Calculated properties

orthorhombic K2Zn3S4 (Ibam, no. 72) / r2SCAN+rVV10 / magnetic moment: 0.0 Bohr magnetons per atom
Ho5Os2Te2 (Cmcm) / DFT-r2SCAN (remark: 4f moments left out) / magnetic moment: 0.0 Bohr magnetons per atom
spinel HgCr2O4 / r2SCAN+rVV10 (remark: the magnetic order is undecided) / magnetic moment: 0.9 Bohr magnetons per atom
rhombohedral ordered SnTe0.8Se0.2 (R-3m, no. 166) / vdW-DF-cx / magnetic moment: 0.0 Bohr magnetons per atom